{"formula": "Ge dangling bond (backed by two Si and one Ge) with N in place of the Ge near the interface of SiO2 on relaxed Si0.25Ge0.75(001)", "case": "in the Si₀.₂₅Ge₀.₇₅, 0.9 Å away from interface 1", "xc": "HSE06", "remark": "one site in one model; not checked against measurements", "passivation reaction energy (negative if exothermic) exchanging atoms with N2 molecules and Ge (Fermi level at mid-gap of Si0.25Ge0.75) [eV]": -0.25}